Computed values

compound; space group; case; method; remark; result; measured
K₈Sr₈BiV₇O₃₂; P1; -; HSE06 hybrid DFT; -; calculated band-gap energy 3.80 eV; -
Ru₃OsGeSi₃ (101̄); P2₁; -; r2SCAN meta-GGA; -; surface energy σ 2.15 J m-2; -
Li₂SiH₆; P4₂/mnm; -; r2SCAN meta-GGA; -; volume per atom 8.0 A^3/atom; -
Hf₂ReIr; Fm3̄m; -; r2SCAN meta-GGA; -; calculated band-gap energy 0.00 eV; -
Ca₃Sc₈ThO₁₆ (001); P2₁; -; r2SCAN meta-GGA; -; surface energy σ 1.11 J m-2; -
Sr₁₁EuBi₁₂Cu₁₂S₃₆; Pm; -; HSE06 hybrid DFT; -; calculated band-gap energy 1.72 eV; -
Na₁₅AuMo₈O₃₂; C2/m; -; r2SCAN meta-GGA; -; "modulus of elasticity in shear 31 GPa; Young's modulus (Y) 78 GPa"; -
InTaO₃; C2/c; no spin; r2SCAN meta-GGA; -; "density 7.67 g/cm³; cohesive energy E_c 6.22 eV atom⁻¹"; -
Cs₂AgVSe₂S₂; Fdd2; -; r2SCAN meta-GGA; -; volume per atom 33.1 A^3/atom; -
La₃AsTe₃; R3c; -; derived from a search for surface states (r2SCAN+rVV10); -; surface band gap as a percentage of the bulk gap at the semi-local level 97 %; -
K2PdS; Cmcm; -; r2SCANh; -; ΔE_f -0.93 eV atom⁻¹; -
TiIrGe (201); Pnma; -; r2SCAN meta-GGA; perhaps lowered by a distortion; surface energy σ 1.87 J m-2; -
Ta₂Co₃Ga; P6₃/mmc; -; DFT (PBEsol); -; bulk modulus B_0 248 GPa; -
MgSiP₂; Pna2₁; -; HSE06 hybrid DFT; -; ΔE_f -0.50 eV atom⁻¹; -
Bi₂Ti₂O₇; Ima2; -; r2SCAN meta-GGA; -; calculated band-gap energy 2.95 eV; Bi2Ti2O7 (Fd-3m): band gap = 3.0 eV
Ti₂CoRu₂Si; P3̄m1; -; r2SCAN meta-GGA; -; net magnetization 0.17 Bohr magnetons per atom; -
LiBeSb; F4̄3m; start: r²SCAN; G₀W₀@r2SCAN; -; "smallest direct quasiparticle gap from G0W0 on top of r2SCAN 2.77 eV; smallest vertical gap minus band gap by single-shot GW on r2SCAN orbitals 1.04 eV"; -
LaCoN₂; P4/nmm; -; r2SCAN meta-GGA; -; "modulus of elasticity in shear 56 GPa; Young's modulus (Y) 149 GPa"; -
ScZr11N16; Pm; -; r2SCAN meta-GGA; -; ΔE_f -1.69 eV atom⁻¹; -
Cs₂LiAlAsP (010); Cmce; -; HSE06, as a correction to r2SCAN+rVV10; -; "HSE06 ionization potential 1.49 eV; EA (HSE06, most stable surface) -0.54 eV"; -
CuCrTi₂S₆; Cm; -; r2SCAN meta-GGA; -; "density 3.60 g/cm³; energy relative to competing phases 52 meV per atom; cohesive energy E_c 4.65 eV atom⁻¹"; -
CuIrTe₄; P2₁/c; -; r2SCAN+rVV10; -; volume per atom 23.3 A^3/atom; -
Na3NiAu2Bi3; P-62m; -; r2SCAN meta-GGA; -; bulk modulus B_0 47 GPa; -
ThHfO₄; P4̄m2; -; r2SCAN meta-GGA; -; ΔE_f -3.86 eV atom⁻¹; -
RhPtP; F4̄3m; -; r2SCAN meta-GGA; -; volume per atom 14.6 A^3/atom; -
KPt₄Si₄; I422; -; r2SCAN meta-GGA; -; "density 9.36 g/cm³; energy relative to competing phases 200 meV per atom; cohesive energy E_c 5.24 eV atom⁻¹; total DOS at the Fermi energy 0.32 per eV per atom"; KPt4Si4 (tetragonal, I4/mcm): density = 9.34 g/cm³ (directly measured, not X-ray density)
Cs2HfW3O12; P4332; -; r2SCAN meta-GGA; -; net magnetization 0.00 Bohr magnetons per atom; -
LaY₂S₄ (130); Cmcm; -; r2SCAN meta-GGA; -; surface energy σ 0.68 J m-2; -
ZrIr; Pnma; -; r2SCAN meta-GGA; -; "modulus of elasticity in shear 56 GPa; Young's modulus (Y) 153 GPa"; -
NdTbGaAlO₆; P1̄; -; r2SCAN, of the electrons alone, at long wavelengths; -; "refraction index 2.040; birefringence 0.038"; -
RbInO₂; R3̄m; -; r2SCAN meta-GGA; -; "modulus of elasticity in shear 51 GPa; Young's modulus (Y) 131 GPa"; -
La₂NiGa₂ (100); Cmcm; no spin; r2SCAN meta-GGA; -; vacuum work function 3.07 eV; -